DFT results

YbCr4Al8 (space group I4/mmm, no. 139), Co(Cr), 25% Co-doped; DFT-PBEsol; unit cell dimension a: 8.747 angstrom; c-axis lattice parameter: 5.051 angstrom; ⟨d_NN⟩ (dopant site, 10-fold coordination): 2.562 angstrom; atomic volume change ΔΩ/Ω_0: -0.890 %
CaFePN (space group P4/nmm); DFT-PBEsol; atomic volume: 13.1 Å3/atom
(11-20)-oriented K6O2Se surface (space group P-31m, no. 162), thickness t = 3.4 Å; DFT-PBEsol; ionization potential (IP): 2.47 eV
(100)-oriented Al6PAs5 surface (space group C2, no. 5), thickness t = 17.9 Å; DFT-HSE06; electron affinity (EA): 4.25 eV